DFT results

* Ba1 Bi1 Cr1 O6 Sr1 (F$\bar{4}$3m): DFT-PBE formation energy -2.00 eV per atom
* WMoO6 (Pmma), +1.2% shear strain between [100] and [001]: DFT-PBE strain energy E$_s$ 0.314 meV atom⁻¹, tangential stress 0.572 GPa
* Al3 As1 P2 (Imm2), using the Ga$_3$P$_2$As cell parameters: DFT-PBEsol (remark: doubtful) electron effective mass 0.31 m₀
* C6 Nb1 Si5 (P3m1): DFT-PBEsol V/N 11.0 Å³/atom
* MoReS4, sheet, -1.6% biaxial strain in its plane: WC DOS near E$_F$ (about ±0.2 eV) 0.493 states/eV per atom
* Sb1 Sc1 Se2 Te1, 2D sheet: DFT-PBE (remark: without LO-TO splitting) highest optical phonon frequency at Γ 246 1/cm
* Al1 La2 O6 Sc1 (I4/m), +3% biaxial (001) strain at constant perpendicular cell length: MACE-MPA-0 (machine-learned potential) strain energy E$_s$ 23.77 meV atom⁻¹, avg. in-plane stress (+ = tension) 9.587 GPa
* anatase-type SnO$_2$: DFT (LDA) theoretical lowest direct bandgap 1.490 eV; vs expt.: SnO2 (rutile, P42/mnm): band gap = 3.7 eV